4H-SiC (P63mc), Mg on Si's site next to Ti on Si's site, on the quasi-cubic site of Si and the quasi-cubic site of Si, net spin 2 μB at charge 0 and 1 μB at charge -1 by HSE06 (remark: the spin is unsure; such barriers missed their lab check, and real ones can be far lower) => Marcus-theory energy barrier to hole capture, initial charge -1 0.09 eV
c-Si, complex formed by an As substitutional and Ni at an interstitial site, M_tot = 0 μ_B at q = +1, M_tot = 1 μ_B at q = 0 by DD-r²SCAN (remark: the pair isn't bound at some charges; depends on the cell's size; such barriers missed their lab check, and real ones can be far lower) => non-radiative electron-capture barrier by Marcus theory, starting from charge state +1 0.13 eV
monoclinic ZrO₂ (P2₁/c, #14), Se at the O position, on O bonded to 4 Zr at 2.21 Å on average, magnetization 0 μB per cell at charge +4 and 1 μB per cell at charge +3, not the lowest-energy form at charge +3 by HSE06 (remark: it has rearranged away from the named sites; one charge is never the lowest (negative U); the carrier changes its orbital on the way; such barriers missed their lab check, and real ones can be far lower) => non-radiative electron-capture barrier by Marcus theory, starting from charge state +4 0.03 eV
HfZrO4 (Pc), vacancy of O next to interstitial H, on the O site with 2 Hf + 1 Zr neighbours at a mean 2.11 Å, net spin 1 μB at charge +2 and 0 μB at charge +1, in a metastable form at charge +1 by DD-r²SCAN (remark: one charge is never the lowest (negative U); the pair isn't bound at some charges; such barriers missed their lab check, and real ones can be far lower) => non-radiative electron-capture barrier by Marcus theory, starting from charge state +2 0.21 eV
low quartz (SiO₂), complex formed by S at the O position and Zr at the Si position, total spin moment of 0 μB in the +2 charge state and 1 μB in the +1 charge state, with a metastable structure in the +1 charge state by HSE06 (remark: it has rearranged away from the named sites; a lower electronic state was found; the carrier changes its orbital on the way; one vibration describes it poorly; such barriers missed their lab check, and real ones can be far lower) => non-radiative electron-capture barrier by Marcus theory, starting from charge state +2 0.74 eV, height of the crossing point above the initial-state minimum in the configuration coordinate diagram, hole capture at q = +1 0.61 eV, Marcus-theory energy barrier to hole capture, initial charge +1 0.21 eV
beta-Ga2O3 (C2/m), N on O's site next to a vacancy of Ga, on the Ga site with 4 O neighbours at a mean 1.84 Å and the O site with 3 Ga neighbours at a mean 1.87 Å, net spin 2 μB at charge 0 and 1 μB at charge -1 by r2SCAN (remark: one charge is never the lowest (negative U); the host also self-traps holes; such barriers missed their lab check, and real ones can be far lower) => Marcus-theory energy barrier to hole capture, initial charge -1 0.06 eV
2H-AlN, Pt at the Al position, M_tot = 2 μ_B at q = +1, M_tot = 3 μ_B at q = 0 by HSE06 (remark: such barriers missed their lab check, and real ones can be far lower) => Marcus-theory energy barrier to hole capture, initial charge 0 0.20 eV